SCAN run on Mn3FeSi4 (space group No. 146), +2% uniaxial strain parallel to [0001] finished: DOS within ~0.2 eV of EF = 0.347 states/eV per atom, spin polarization near EF = -63.38 %, largest single-site spin moment (m_max) = 2.077 μB
DFT-PBEsol run on Cr3Ge (space group Pm-3n), on the lattice of Cr3Si finished: DOS within ~0.2 eV of EF = 0.704 states/eV per atom, largest single-site spin moment (m_max) = 0.000 μB
vdW-DF-C09 run on S (space group No. 221), +0.5% uniaxial strain parallel to [111] finished: DOS within ~0.2 eV of EF = 0.458 states/eV per atom, average Fermi velocity = 14.83 10⁵ m/s
DFT-PBE run on rock-salt GaAs (space group Fm-3m) finished: DOS within ~0.2 eV of EF = 0.578 states/eV per atom, average Fermi velocity = 9.144 10⁵ m/s, Hill-averaged shear modulus GH = 21.42 GPa, Hill Young's modulus EH = 58.57 GPa, total energy per atom referenced to the zinc-blende (B3) structure = 310.9 meV atom⁻¹, ν (Hill average) = 0.367; vs experimental value: GaAs (F-43m): shear modulus = 46.6 GPa, Young's modulus = 119 GPa (single crystal), Poisson's ratio = 0.24
PW91 run on NbFe (space group No. 65) (remark: not the ground state) finished: DOS within ~0.2 eV of EF = 0.814 states/eV per atom, average Fermi velocity = 4.922 10⁵ m/s, spin polarization near EF = 6.92 %, largest single-site spin moment (m_max) = 1.732 μB
DFT-PBEsol run on Fe2Co5Pt3 (space group No. 156) finished: DOS within ~0.2 eV of EF = 1.154 states/eV per atom, spin polarization near EF = -56.16 %, largest single-site spin moment (m_max) = 2.522 μB
DFT-PBE run on Sr2HfMnO6 (space group No. 123) (remark: not the ground state; doubtful) finished: DOS within ~0.2 eV of EF = 0.160 states/eV per atom, spin polarization near EF = 61.03 %
DFT-PBE run on WTiO4 (space group No. 119) finished: DOS within ~0.2 eV of EF = 0.334 states/eV per atom